Calculations on BaCoGa6 (P4/mmm) with PBEsol yield a volume of 19 Å^3/atom.

Calculations on Ta4Er3Ho3B20 (No. 191) with LDA yield a B_0 of 242 GPa.

With r2SCAN, we obtain for the (01-12) surface of Zr5Ta4C5N4 (R-3m) a surface formation energy of 2.3 J m⁻².

With r2SCAN+U, we obtain for Cu3Ge2Nb2O12 (No. 2) (remark: the magnetic order is undecided) a site magnetic moment (max.) of 0.73 μ_B, a magnetisation μ_0M of 0.00 T and an E(lowest non-FM order) − E(FM) of 0.0 meV per magnetic atom.